DFT results

GaN, complex of Cd substituting for Ga and Cd substituting for Ga, charge +1, spin 3/2, about C1 symmetry, nucleus: Ga with 4 N at 1.94 Å, 5.18 Å from the atom with the most spin
functional: r²SCAN on HSE06 geometries
⁶⁹Ga nuclear quadrupole coupling eQV_zz/h: 6.30 MHz
site spin magnetisation (Voronoi-cell integration): -0.002 electrons

beta-Ga₂O₃, Nb substituting for Ga, charge +1, spin 1/2, on the Ga site with 6 O at a mean 2.00 Å, about Cs symmetry, nucleus: Ga with 4 O at 1.82 to 1.88 Å, 3.49 Å from the atom with the most spin, mean of 2 alike
functional: PBEsol on HSE06 geometries
⁶⁹Ga nuclear quadrupole coupling eQV_zz/h: 18.4 MHz
site spin magnetisation (Voronoi-cell integration): 0.001 electrons